formula	space group	method	result
NbPd5Al	P4/mmm	r²SCAN	imaginary part of the interband dielectric function at 3 eV 24; imaginary part of the interband dielectric function at 5 eV 6.4
V4GaAsN2	P-6m2	r²SCAN	imaginary part of the interband dielectric function at 0.5 eV 56; imaginary part of the interband dielectric function at 0.75 eV 59; imaginary part of the interband dielectric function at 1 eV 48; imaginary part of the interband dielectric function at 1.25 eV 36; imaginary part of the interband dielectric function at 1.5 eV 28; imaginary part of the interband dielectric function at 2 eV 20
ZnGa8	I4/mmm	r²SCAN	imaginary part of the interband dielectric function at 3 eV 5.4; imaginary part of the interband dielectric function at 5 eV 1.0
CaCu2Al3	Cmcm	r²SCAN	imaginary part of the interband dielectric function at 0.5 eV 39; imaginary part of the interband dielectric function at 0.75 eV 24; imaginary part of the interband dielectric function at 1 eV 24; imaginary part of the interband dielectric function at 1.25 eV 35; imaginary part of the interband dielectric function at 1.5 eV 34; imaginary part of the interband dielectric function at 2 eV 31
Pd2Pt5Cu2	C2/m	r²SCAN	imaginary part of the interband dielectric function at 3 eV 11; imaginary part of the interband dielectric function at 5 eV 4.7
ZrPd4Zn2Ga	P4/mmm	r²SCAN	imaginary part of the interband dielectric function at 0.5 eV 38; imaginary part of the interband dielectric function at 0.75 eV 32; imaginary part of the interband dielectric function at 1 eV 23; imaginary part of the interband dielectric function at 1.25 eV 25; imaginary part of the interband dielectric function at 1.5 eV 15; imaginary part of the interband dielectric function at 2 eV 12
CaNi2SiAs	I4mm	r²SCAN	imaginary part of the interband dielectric function at 3 eV 11; imaginary part of the interband dielectric function at 5 eV 6.7
SrRhGe	P4/nmm	r2SCAN+rVV10	imaginary part of the interband dielectric function at 0.5 eV 20; imaginary part of the interband dielectric function at 0.75 eV 21; imaginary part of the interband dielectric function at 1 eV 25; imaginary part of the interband dielectric function at 1.25 eV 15; imaginary part of the interband dielectric function at 1.5 eV 13; imaginary part of the interband dielectric function at 2 eV 12